Calculated properties

amorphous InZnO_x (In/Zn = 1/1), In atom (bonded to 6 O; 3.96 Å from the defect) at interstitial H (charge -1; as H on metal; nearest metals Zn at 1.7 Å, In at 1.9 Å, Zn at 2.5 Å, Zn at 3.2 Å and In at 3.3 Å) by r2SCAN meta-GGA (remark: such values missed their lab check, which had only other elements; a learned potential made the glass; usually not the lowest form at this charge) => C_Q (e²qQ/h) of ¹¹⁵In -159 MHz, EFG asymmetry parameter η 0.86
amorphous multicomponent oxide with In, Ga and Zn cations in a mole ratio of 1:1:2, In atom (bonded to 5 O; to 6 O without the defect; 3.47 Å from the defect) at an O vacancy holding one H (charge +1; as H on metal; the missing O was bonded to 3 In and 1 Zn; nearest metals Zn at 1.9 Å, In at 2.2 Å, In at 2.3 Å, In at 2.7 Å and Zn at 3.6 Å) by HSE06 on r²SCAN geometries (remark: such values missed their lab check, which had only other elements; a learned potential made the glass; includes a lasting rearrangement of the glass) => C_Q (e²qQ/h) of ¹¹⁵In -346 MHz
InGaZnO4 in the amorphous phase, In atom (bonded to 5 O and 1 H; to 5 O without the defect; 1.98 Å from the defect) at interstitial H (charge -1; as H on metal; nearest metals In at 1.9 Å, In at 2.0 Å, Ga at 3.2 Å, Ga at 3.3 Å and Ga at 3.4 Å) by HSE06 on r²SCAN geometries (remark: such values missed their lab check, which had only other elements; a learned potential made the glass; usually not the lowest form at this charge; includes a lasting rearrangement of the glass) => C_Q (e²qQ/h) of ¹¹⁵In 256 MHz
amorphous In-Ga-Zn oxide (In:Ga:Zn = 1:2:1), In atom (bonded to 5 O; to 6 O without the defect; 3.91 Å from the defect) at an O vacancy (charge 0; the missing O was bonded to 3 Ga; nearest metals Ga at 1.5 Å, Ga at 1.7 Å, Ga at 2.6 Å, Ga at 3.4 Å and Zn at 3.4 Å) by r2SCAN meta-GGA (remark: such values missed their lab check, which had only other elements; a learned potential made the glass) => C_Q (e²qQ/h) of ¹¹⁵In 192 MHz, EFG asymmetry parameter η 0.44